Mn at the Al position in α-Al₂O₃ [R3̄c, rhombohedral] (net spin 3 μB at charge +1 and 4 μB at charge 0) was studied in DD-r2SCAN, where its generalised configuration coordinate offset ΔQ between the +1 and 0 charge states equals 1.44 amu^½ Å and its maximum atomic displacement between charge states +1 and 0 equals 0.15 Å.
The complex formed by B at the Si position and a Cu interstitial in α-quartz SiO₂ (net spin 1 μB at charge -1 and 0 μB at charge -2, in a metastable form at charge -1) was studied in HISS (remark: it has rearranged away from the named sites; one charge is never the lowest (negative U)), where its generalised configuration coordinate offset ΔQ between the -1 and -2 charge states equals 5.06 amu^½ Å and its maximum atomic displacement between charge states -1 and -2 equals 0.41 Å.